Simulation summary

When Sr single atom on free-standing 1L h-BN with a 5-7-7-5 Stone-Wales defect (adatom arriving from the upper side, at its relaxed position) is calculated with r2SCAN+rVV10 (remark: this method missed its lab check; the atom heals the defect), the out-of-plane position relative to the sheet center plane is 2.24 angstrom.